DFT-r2SCAN run on LaAlO3 (#11) finished: elastic Debye temperature = 477.4 K
MACE-MPA-0 (machine-learned potential) run on In5P2N2Sb (#5) finished: elastic Debye temperature = 251.2 K
DFT-r2SCAN run on NaLiNb2S4 (#164) finished: elastic Debye temperature = 474.9 K
SG4 run on BaSrAl4O8 (#162) finished: elastic Debye temperature = 489.1 K
DFT-PBEsol run on Ru3CuPtNi7 (Pmmm) finished: elastic Debye temperature = 437.2 K
DFT-r2SCAN run on MgCuInTe3 (#8) finished: elastic Debye temperature = 197.3 K
SevenNet-l3i5+D3(BJ) (machine-learned potential) run on InAl5PAs5 (#25) finished: elastic Debye temperature = 324.2 K
DFT-PBEsol run on Li3AsS3Te (#160) finished: elastic Debye temperature = 151.3 K